Calculated properties

[PBEsol] CSi7 (P-4m2): lowest optical phonon frequency at Γ (imaginary shown as negative) = 103.5 1/cm
[rigid-ion Morse (force field)] orthorhombic ordered Sr₀.₇₅Ca₀.₂₅O (Cmmm, no. 65): lowest optical phonon frequency at Γ (imaginary shown as negative) = 100.6 1/cm
[EAM (force field)] tetragonal ZrPd₅Ag₂ (I4/mmm, no. 139): lowest optical phonon frequency at Γ (imaginary shown as negative) = 81.86 1/cm
[HSE06] tetragonal Sc₅OsPd₄ (P4/mmm, no. 123): lowest optical phonon frequency at Γ (imaginary shown as negative) = 46.67 1/cm
[SevenNet-l3i5 (machine-learned potential)] tetragonal MnFeCoPt (I4̄m2, no. 119) (remark: not the ground state; doubtful: it relaxed to a cell whose proportions differ from the given one's by over 8%): lowest optical phonon frequency at Γ (imaginary shown as negative) = 49.14 1/cm
[N12] monoclinic Ag₂HgSnSTe₃ (Cc, no. 9): lowest optical phonon frequency at Γ (imaginary shown as negative) = 23.25 1/cm
[PBEsol] orthorhombic MoOs₃ (Pmmn, no. 59): lowest optical phonon frequency at Γ (imaginary shown as negative) = 114.7 1/cm
[PBEsol] trigonal CdTiN₂ (P3m1, no. 156): lowest optical phonon frequency at Γ (imaginary shown as negative) = 41.77 1/cm
[MACE-MPA-0+D3(BJ) (machine-learned potential)] Sc3SbSe2Te4 (Pm): lowest optical phonon frequency at Γ (imaginary shown as negative) = 52.11 1/cm
[PET-OMat-S (machine-learned potential)] Y2Cr2Si3 (C2/m): lowest optical phonon frequency at Γ (imaginary shown as negative) = 95.07 1/cm
[rVV10] orthorhombic C₂H₂N₂S (Pnma, no. 62), at 4 GPa: lowest optical phonon frequency at Γ (imaginary shown as negative) = 25.59 1/cm
[rVV10] trigonal Ca₆SO₂Br₆ (P3̄1m, no. 162): lowest optical phonon frequency at Γ (imaginary shown as negative) = 54.58 1/cm
[PET-OMat-S (machine-learned potential)] rhombohedral Pt₆Al (R3̄, no. 148): lowest optical phonon frequency at Γ (imaginary shown as negative) = -64.90 1/cm
[MACE-MPA-0 (machine-learned potential)] orthorhombic Lu₃NbO₇ (Cmcm, no. 63): lowest optical phonon frequency at Γ (imaginary shown as negative) = -102.0 1/cm
[PBEsol] RaCrS2 (P4/nmm): lowest optical phonon frequency at Γ (imaginary shown as negative) = 42.39 1/cm
[PET-OMAD-S (machine-learned potential)] tetragonal W₃Si₄ (I4/mmm, no. 139): lowest optical phonon frequency at Γ (imaginary shown as negative) = 115.1 1/cm
[PBEsol] tetragonal CuY₂PSe₂ (I4̄m2, no. 119): lowest optical phonon frequency at Γ (imaginary shown as negative) = 20.29 1/cm
[r2SCAN] tetragonal CsRbPtCl₄Br₂ (I4̄m2, no. 119): lowest optical phonon frequency at Γ (imaginary shown as negative) = 38.43 1/cm
[PBEsol] tetragonal TiNi₂Zn₃ (P4/mmm, no. 123): lowest optical phonon frequency at Γ (imaginary shown as negative) = 113.0 1/cm
[MACE-MPA-0 (machine-learned potential)] orthorhombic TaCoNi (Cmcm, no. 63): lowest optical phonon frequency at Γ (imaginary shown as negative) = 101.5 1/cm
[PBEsol] VPtGe (P21/m): lowest optical phonon frequency at Γ (imaginary shown as negative) = 99.61 1/cm
[PBEsol] trigonal BaFeSO₆ (P312, no. 149): lowest optical phonon frequency at Γ (imaginary shown as negative) = 98.72 1/cm
[PBEsol] rhombohedral MgLa₂SiO₆ (R3̄, no. 148): lowest optical phonon frequency at Γ (imaginary shown as negative) = 36.46 1/cm
[PET-OMat-S (machine-learned potential)] tetragonal NiPd₂Co (I4/mmm, no. 139): lowest optical phonon frequency at Γ (imaginary shown as negative) = 129.0 1/cm
[HSE06] TaTi3P2 (I4mm): lowest optical phonon frequency at Γ (imaginary shown as negative) = 123.3 1/cm
[MACE-MPA-0 (machine-learned potential)] orthorhombic MoCu₂Co (Cmcm, no. 63): lowest optical phonon frequency at Γ (imaginary shown as negative) = 59.34 1/cm
[PBEsol] tetragonal CoNi₂Li (P4/mmm, no. 123): lowest optical phonon frequency at Γ (imaginary shown as negative) = 148.3 1/cm
[PET-OMat-S (machine-learned potential)] orthorhombic TiNbNi₂Al₄ (Pmm2, no. 25): lowest optical phonon frequency at Γ (imaginary shown as negative) = 70.31 1/cm
[HSE06] tetragonal Au₆Si (P4/mmm, no. 123): lowest optical phonon frequency at Γ (imaginary shown as negative) = 52.06 1/cm
[HSE06] tetragonal Cs₂US₄ (I4/mmm, no. 139): lowest optical phonon frequency at Γ (imaginary shown as negative) = 49.92 1/cm
[HSE06] LaIr2GeSi (I4mm): lowest optical phonon frequency at Γ (imaginary shown as negative) = 115.9 1/cm
[MACE-MPA-0 (machine-learned potential)] tetragonal Ru₂RhCo₄Ni (P4/mmm, no. 123): lowest optical phonon frequency at Γ (imaginary shown as negative) = 115.8 1/cm